First-principles data

Q: What does HSE06 + SOC give for AlAs/In0.1875Al0.0625Ga0.75As on In0.1875Al0.8125P(110)?
A: The CBM of In₀.₁₈₇₅Al₀.₀₆₂₅Ga₀.₇₅As relative to AlAs is 0.122 eV, the VBM of AlAs relative to In₀.₁₈₇₅Al₀.₀₆₂₅Ga₀.₇₅As is -0.629 eV, the theoretical band gap of AlAs is 1.692 eV and the theoretical band gap of In₀.₁₈₇₅Al₀.₀₆₂₅Ga₀.₇₅As is 1.185 eV.

Task: estimate the r2SCAN with HSE06 band edges result for the NiSi₂–SiGe(110) interface.
Answer: ΦBn 0.63 eV and ΦBp 0.41 eV

Q: What does r2SCAN with hybrid band edges give for a-Zn₀.₈Sr₀.₂O on a GaN substrate (remark: a learned potential made the glass)?
A: The valence-edge offset (barrier for holes) is 0.557 eV.

Task: estimate the r2SCAN+rVV10 with HSE06 band edges result for YPt₂(111) [Fd3̄m] deposited on HfS₂(0001) [P3̄m1] (remark: this method failed a lab check: a barrier's change between two metals on one substrate).
Answer: ΦBn 0.25 eV and ΦBp 1.59 eV